ruthenium germanide (Ru$_{2}$Ge) (Pnma) / MACE-MPA-0 (machine-learned potential) / elastic Debye temperature θ$_{D}$ 406.5 K
Li2Au2SeS (Amm2), 1 + 1 superlattice / PET-OMAD-S (machine-learned potential) / elastic Debye temperature θ$_{D}$ 143.8 K
Al2 As1 P2 Sb1 Tl2 (Pmm2), SL with (m, n) = (1, 1) / PET-OMat-S+D3(BJ) (machine-learned potential) / elastic Debye temperature θ$_{D}$ 243.9 K
ScNiGa (Imma) / SevenNet-l3i5 (machine-learned potential) / elastic Debye temperature θ$_{D}$ 368.7 K
Ge1 Ni1 Si1 (P4/mmm), SL with (m, n) = (2, 2) / HSE06 / elastic Debye temperature θ$_{D}$ 357.5 K
TiNbCo$_{4}$ intermetallic (F$\bar{4}$3m), SL with (m, n) = (1, 1) / SevenNet-0 (machine-learned potential) / elastic Debye temperature θ$_{D}$ 370.7 K
rubidium strontium calcium phosphide (Rb$_{2}$SrCaP$_{2}$) (P$\bar{4}$m2) / BEEF-vdW / elastic Debye temperature θ$_{D}$ 190.0 K
C2 Cu2 N2 S1 Se1 (P3m1), SL with (m, n) = (1, 1) / MACE-MPA-0 (machine-learned potential) / elastic Debye temperature θ$_{D}$ 242.7 K
C1 Mo1 V1 (P3m1), SL with (m, n) = (1, 1) / PET-MAD-S 1.6 (machine-learned potential) / elastic Debye temperature θ$_{D}$ 587.2 K
strontium lead tin oxide (Sr$_{3}$Pb$_{3}$Sn$_{2}$O$_{2}$) (R$\bar{3}$m), SL with (m, n) = (1, 1) / PBEsol / elastic Debye temperature θ$_{D}$ 214.9 K
TaIr$_{2}$Co intermetallic (Ama2) / PET-OMat-S (machine-learned potential) / elastic Debye temperature θ$_{D}$ 379.9 K
tantalum aluminum silicide (TaAlSi) (Pmn2$_{1}$), SL with (m, n) = (2, 2) / PET-OMat-S (machine-learned potential) / elastic Debye temperature θ$_{D}$ 352.9 K
TiIrRh intermetallic (P2/m), SL with (m, n) = (1, 1) / PBEsol / elastic Debye temperature θ$_{D}$ 435.0 K
Pd$_{6}$CuAuIn$_{2}$ intermetallic (C2), SL with (m, n) = (1, 1) / MACE-MPA-0 (machine-learned potential) / elastic Debye temperature θ$_{D}$ 246.0 K
iron nickel carbide (Fe$_{3}$Ni$_{3}$C$_{2}$) (P321), SL with (m, n) = (1, 1) / SevenNet-l3i5 (machine-learned potential) / elastic Debye temperature θ$_{D}$ 441.6 K
calcium zinc cadmium phosphide (Ca$_{2}$ZnCdP$_{2}$) (Cm), SL with (m, n) = (1, 1) / PET-OMat-S (machine-learned potential) / elastic Debye temperature θ$_{D}$ 313.5 K
Y$_{2}$NiRh intermetallic (Pmma), SL with (m, n) = (1, 1) / PBEsol / elastic Debye temperature θ$_{D}$ 259.9 K
Co2PtCu3 (Amm2) / EAM (force field) / elastic Debye temperature θ$_{D}$ 314.9 K
As1 Mg1 P1 (I2$_{1}$2$_{1}$2$_{1}$), SL with (m, n) = (1, 1) / LDA / elastic Debye temperature θ$_{D}$ 288.2 K
Ba2 Br1 Cl1 H2 O2 (P3m1), SL with (m, n) = (1, 1) / MACE-MPA-0 (machine-learned potential) / elastic Debye temperature θ$_{D}$ 186.1 K
MnV$_{2}$Mo intermetallic (Immm) / PET-OMat-S (machine-learned potential) / elastic Debye temperature θ$_{D}$ 428.9 K
YScN2 (P4/mmm), 1 + 1 superlattice / r²SCAN / elastic Debye temperature θ$_{D}$ 735.4 K
potassium rubidium titanium chloride (KRbTiCl$_{5}$) (Pmmm), SL with (m, n) = (1, 1) / MACE-MPA-0 (machine-learned potential) / elastic Debye temperature θ$_{D}$ 157.6 K
Ta$_{6}$FeRu intermetallic (Amm2), SL with (m, n) = (1, 1) / PET-OMat-S (machine-learned potential) / elastic Debye temperature θ$_{D}$ 269.4 K
CrMoP2 (P-6m2), 2 + 2 superlattice / HSEsol / elastic Debye temperature θ$_{D}$ 717.3 K
Nb6 S1 Te1 (Pm$\bar{3}$), SL with (m, n) = (1, 1) / PET-OMAD-S (machine-learned potential) / elastic Debye temperature θ$_{D}$ 368.8 K
MgTaPtAu intermetallic (P4mm), SL with (m, n) = (1, 1) / r²SCAN / elastic Debye temperature θ$_{D}$ 271.8 K
rhenium molybdenum boride (ReMoB$_{2}$) (I$\bar{4}$m2), SL with (m, n) = (1, 1) / MACE-MPA-0 (machine-learned potential) / elastic Debye temperature θ$_{D}$ 558.0 K
As2 Cu2 S1 Se1 (Pmc2$_{1}$), SL with (m, n) = (1, 1) / MACE-MPA-0 (machine-learned potential) / elastic Debye temperature θ$_{D}$ 237.5 K
chromium molybdenum germanide (Cr$_{3}$Mo$_{3}$Ge$_{2}$) (R32), SL with (m, n) = (1, 1) / SevenNet-0 (machine-learned potential) / elastic Debye temperature θ$_{D}$ 353.6 K
AgAl2S3Br (Cm) / PET-OMAD-S (machine-learned potential) / elastic Debye temperature θ$_{D}$ 250.8 K
S2 Sc3 Si1 (Immm) / SevenNet-0 (machine-learned potential) / elastic Debye temperature θ$_{D}$ 399.4 K